Calculated properties

| formula | system | functional | result |
|---|---|---|---|
| Ca$_{2}$In$_{2}$S$_{5}$ | two-dimensional crystal, two monolayers in the same orientation, sulfur above indium | GW (G0W0 from r2SCAN) | theoretical smallest direct gap 2.354 eV |
| BSe | sheet, two layers, parallel, Se over Se | rVV10 | theoretical smallest direct gap 2.937 eV |
| LuOBr | two-dimensional crystal, two monolayers in the same orientation, bromine above oxygen | r2SCAN+D4 | theoretical smallest direct gap 4.478 eV |
| CaMgSbI | two-dimensional crystal, bilayer, one layer rotated by 180°, I directly above I | HSEsol | theoretical smallest direct gap 2.741 eV |
| SnHgSe$_{2}$ | two-dimensional crystal, bilayer, 180° twist, Se on top of Sn | HISS | theoretical smallest direct gap 0.255 eV |
| GeP | two-dimensional crystal | r2SCAN | theoretical smallest direct gap 2.422 eV |
| HfSSe | sheet, two layers, turned 180°, Se over Hf | PBE0@PBE | theoretical smallest direct gap 3.287 eV |
| SnAt$_{2}$ | two-dimensional crystal, bilayer, one layer rotated by 180°, At directly above At | rVV10 | theoretical smallest direct gap 1.560 eV |
| PbZnSeTe | sheet, two layers, turned 180°, Se over a hollow | HSE06+D3 | theoretical smallest direct gap 1.739 eV; binding energy of the two layers 0.203 J/m² |
| Sc$_{2}$Se$_{3}$ | two-dimensional crystal, two monolayers in the same orientation, selenium above scandium | HSE06+D3 | theoretical smallest direct gap 2.914 eV; binding energy of the two layers 0.208 J/m² |
| Po$_{2}$Bi$_{2}$S | two-dimensional crystal | HSE06+D3 | theoretical smallest direct gap 1.278 eV |